With GGA-PBEsol, we obtain for Ni_2/β-Si3N4(10-10) with surface NH2 and NH densities of 4.5 and 4.5 nm⁻², respectively (no reaction with the surface) (remark: the same calculation in r2SCAN+rVV10 missed its lab check; may include a change of the surface itself; an atom lies within the surface; a lower flat form between the capping groups may have been missed; rests on an intact structure that is metastable against reacting with the surface) a heaped or upright minus flat-lying energy difference of -0.24 eV.